Calculated properties

crystal; case; method; remark; result
OH-terminated α-cristobalite SiO2(101), 4.9 single SiOH/nm²; reaction O-H* + SiH2(NHtBu)2 → O-SiH2(NHtBu)* + tBuNH2 (first ligand exchange), A = 1.63 nm² per surface cell; r2SCAN+rVV10; -; length of the new Si-O bond in the product 1.62 Å
OH-terminated α-Al2O3(0001) with a bridging-OH coverage of 15.3 per nm²; reaction O-H* + Si(nPr)Cl3 → O-Si(nPr)Cl2* + HCl (first ligand exchange), A = 1.37 nm² per surface cell; r2SCAN+rVV10; -; length of the new Si-O bond in the product 1.60 Å
a-InGaZnO4 with 6.9 OH/nm²; "reaction O-SiH2(NHtBu)* + H2O → O-SiH2(OH)* + tBuNH2 (co-reactant's ligand exchange; following O-H* + SiH2(NHtBu)2 → O-SiH2(NHtBu)* + tBuNH2; the grafted Si is bonded to one O of the surface), A = 1.16 nm² per surface cell"; r2SCAN+rVV10; one patch of a glass that a learned potential made; "length of the new Si-O bond in the product 1.67 Å; length of the new H-O bond in the product 0.96 Å"
amorphous Si3N4 with 4.3 NH2 and 4.3 NH per nm²; reaction NH2* + MeSO3H → O3SMe* + NH3 (MeSO3H = methanesulfonic acid), 1.16 nm² cell; r2SCAN+rVV10; "its edge-sharing tetrahedra may be unusually reactive; one patch of a glass that a learned potential made; the slab has a lower form"; length of the new Si-O bond in the product 1.69 Å
H-terminated Si(100)-(2×1) (one H per dimer atom); etch step (*Si)2(*SiH)SiCl + H2O(g) → (*Si)2SiCl(OH) + *SiH2 (H2O breaking the Si-Si dimer bond), simulation cell of 1.18 nm²; r2SCAN+rVV10; -; "length of the new Si-O bond in the product 1.65 Å; length of the new Si-H bond in the product 1.48 Å"
Si0.5Ge0.5(100), with OH on each dimer's Si and H on its Ge, on alternate sides of the row; reaction O-H* + SiMe3(NMe2) → O-SiMe3* + HNMe2 (SiMe3(NMe2) = (dimethylamino)trimethylsilane), 1.22 nm² cell; r2SCAN+rVV10; one random arrangement of the alloy; length of the new Si-O bond in the product 1.65 Å